According to r²SCAN, CaZn2F6 in C2/m has a crystal density of 3.88 g/cc and a cohesion energy of 4.25 eV atom⁻¹.
According to r²SCAN, NaScP2S6 in Fdd2 has a crystal density of 2.11 g/cc, an E_hull (compound itself excluded from the hull) of -49 meV per atom and a cohesion energy of 3.98 eV atom⁻¹.
When As2O3 (phase not stated) is measured, the density is 3870 kg/m³. When As2O3 (arsenolite, Fd-3m) is measured, the cohesive energy is 4.1007 eV per atom (0 K). At the GGA-PBE level, As2O3 in Fd-3m shows a crystal density of 3.15 g/cc, an E_hull (compound itself excluded from the hull) of 9 meV per atom and a cohesion energy of 4.25 eV atom⁻¹.
At the GGA-PBE level, Li2(N3)Br in Ibam shows a crystal density of 2.10 g/cc, an E_hull (compound itself excluded from the hull) of 26 meV per atom and a cohesion energy of 4.00 eV atom⁻¹.
According to r²SCAN, Mn2Co3NiSi2 in P-4m2 has a crystal density of 7.48 g/cc, an E_hull (compound itself excluded from the hull) of 1 meV per atom, a cohesion energy of 4.82 eV atom⁻¹ and a D(E_F) of 0.19 per eV per atom.
At the r2SCAN+rVV10 level, BaSiO2S in P2_12_12_1 shows a crystal density of 3.79 g/cc, an E_hull (compound itself excluded from the hull) of 35 meV per atom and a cohesion energy of 5.94 eV atom⁻¹.
At the r²SCAN level, tetragonal MnCuAs shows a crystal density of 7.11 g/cc, a cohesion energy of 3.50 eV atom⁻¹ and a D(E_F) of 0.468 per eV per atom.
According to r2SCAN+U, NiFeVO5 in C2/c has a crystal density of 4.25 g/cc.